{"compound": "amorphous Si3N4 with 4.3 NH2 and 4.3 NH per nm²", "system": "bis(ethylcyclopentadienyl)ruthenium adsorbed on a full inhibitor layer of acetic acid (bound by AcOH + NH2* → C2H3O2* + NH3; 4.3 per nm²), less one molecule per cell,, 1.16 nm² cell", "method": "optB88-vdW//r2SCAN+rVV10", "remark": "not checked against measurements; one patch of a glass that a learned potential made; the slab has a lower form", "molecular adsorption energy (negative if bound) [eV]": -1.15}
{"compound": "wurtzite-structure GaN with 16.7% of its cation sites occupied by Lu", "system": "(0001) film, +2% biaxial strain, one Ga₄₀Lu₈N₄₈ SQS", "method": "DFT (r2SCAN)", "remark": "the same calculation in r2SCAN+rVV10 missed its lab check", "optical permittivity perpendicular to c": 5.76, "optical permittivity along c": 5.81}
{"compound": "elementary step SiBr₃I* + * → SiBr₂I* + Br* on tetragonal MoSi₂(112) with Si termination", "method": "rev-vdW-DF2", "remark": "not checked against measurements; an adsorbate has partly split", "reaction energy (each species adsorbed separately) [eV]": -1.19}
{"compound": "surface decomposition of SiH₂N(CH₃)₂* to SiHN(CH₃)₂* + H* on the Si termination of Mo₃Si(110)", "method": "harmonic transition-state theory on r2SCAN+rVV10//rev-vdW-DF2", "remark": "the same calculation in rev-vdW-DF2 missed its lab check on barriers", "log10 of the forward rate constant in s⁻¹ (200 °C)": 9.0, "log10 of the forward rate constant in s⁻¹ (300 °C)": 9.8, "log10 of the forward rate constant in s⁻¹ (400 °C)": 10.3}